SSe3W2 (space group P-6m2, no. 187) by r²SCAN+rVV10 → theoretical VBM–CBM gap 0.6 eV
CNVW (space group P3m1, no. 156) by SevenNet-l3i5 (machine-learned potential) → atomic volume 10 Å³/atom